First-principles data

[LAK on r²SCAN geometries] a-InGaZnO (In:Ga:Zn = 2:1:3), O atom (bonded to 2 In and 1 Zn; 1.88 Å from the defect) at interstitial H (charge +1; as a hydroxyl; nearest metals In at 2.3 Å, Zn at 2.5 Å, In at 2.6 Å, Zn at 3.0 Å and In at 3.1 Å) (remark: such values missed their lab check; a learned potential made the glass): oxygen-17 quadrupolar coupling C_Q = 3.76 MHz